DFT results

Q: What does HSE03 give for KGaF4 in I-4m2?
A: The calculated minimum direct band gap is 7.236 eV.

Q: What does GW (G₀W₀@LDA) give for Ga3PAs2 in P3m1?
A: The calculated minimum direct band gap is 1.230 eV.

Q: What does PBE+D3 give for AlBN2 in P-6m2?
A: The calculated minimum direct band gap is 2.525 eV.

Q: What does GW (G₀W₀@LDA) give for K2NaCl3 in P-3m1 (-1.5% biaxial strain in the (0001) plane)?
A: The calculated minimum direct band gap is 8.091 eV.